Computed values

According to rev-vdW-DF2, monolayer GaSe-type AlS on a polar monolayer of α-In2Se3-type Ga2S3 (1×1 on 1×1 cells, the polar layer strained to fit, the polar layer's dipole towards GaSe-type AlS, which lies on its fourfold side) (remark: not checked against measurements) has a conduction band offset (GaSe-type AlS's edge minus the polar layer's) of -0.619 eV and a conduction band edge of GaSe-type AlS relative to the vacuum below the polar layer of -5.775 eV.

At the r2SCAN+rVV10 level, the PtSe2(1L)/In2Te3(1L) stack (polar In2Te3, α-In2Se3 prototype) (2×2 on √3×√3 cells, rotated by 30°, the polar layer strained to fit, the polar layer's dipole towards PtSe2, which lies on its fourfold side) (remark: not checked against measurements) shows a CBO (PtSe2 CBM minus polar-layer CBM) of -0.504 eV and an E_CBM(PtSe2) − E_vac(below the polar layer) of -5.244 eV.